HSE gives Y3AlO (Pm-3m) a density of states within about 0.4 eV of the Fermi level of 0.516 states/eV per atom.
r²SCAN gives a hafnium substitutional on niobium (Hf_Nb) in Ba3SrNb2O9 (P-3m1) (substitution level 1/4) a lattice constant a of 5.974 Å, a lattice constant c of 7.684 Å, a mean distance from the doped site to its 3 nearest neighbours of 2.035 Å and a change in volume per atom of 1.034 %.